DFT results

crystal; space group; case; theory; calculated energy band gap [eV]
orthorhombic CaCu₂O₃; Cmmm; -; r2SCAN+rVV10; 0.00
PdO2F5; P1; -1.2% uniaxial strain along [001]; LDA; 0.00